- orthorhombic Au$_4$Zn$_3$In (No. 51), Al-for-In substitution, 1 of 4 replaced: PBEsol (remark: doubtful: the k-mesh, or the interpolation on it, may be too coarse) lattice constant a 8.671 Å, lattice constant b 6.743 Å, lattice constant c 4.417 Å
- InAl3P3Sb (Pmm2), Sn substituting for In, 1 in 4: r²SCAN lattice constant a 4.052 Å, lattice constant b 4.096 Å, lattice constant c 11.48 Å, mean distance from the doped site to its 4 nearest neighbours 2.571 Å, change in volume per atom 0.158 %
- hexagonal Ti$_5$Sn$_3$O (No. 193): r²SCAN lattice constant a 8.005 Å, lattice constant c 5.395 Å
- In3GaAs4 (Pm), P substituting for As (site 4 of 4), 1 in 16: r²SCAN lattice constant a 6.949 Å, lattice constant b 4.217 Å, lattice constant c 7.320 Å, mean distance from the doped site to its 4 nearest neighbours 2.530 Å, change in volume per atom -0.651 %
- RuAl2 (I4/mmm), V substituting for Al, 1 in 18: r²SCAN lattice constant a 3.103 Å, lattice constant c 8.597 Å, mean distance from the doped site to its 14 nearest neighbours 2.803 Å, change in volume per atom 0.534 %
- orthorhombic NbCoCu (No. 38), Ir-for-Co substitution (6-fold site), 1 of 12 replaced: r²SCAN lattice constant a 8.015 Å, lattice constant b 4.769 Å, lattice constant c 8.461 Å, mean distance from the doped site to its 6 nearest neighbours 2.510 Å, change in volume per atom 0.920 %
- orthorhombic In$_3$AlAs$_3$Sb (No. 25): r²SCAN lattice constant a 4.335 Å, lattice constant b 8.622 Å, lattice constant c 6.120 Å
- hexagonal TaVGe (No. 189), Sn-for-vanadium substitution, 1 of 9 replaced: r²SCAN lattice constant a 6.814 Å, lattice constant c 3.501 Å, mean distance from the doped site to its 12 nearest neighbours 2.879 Å, change in volume per atom 1.714 %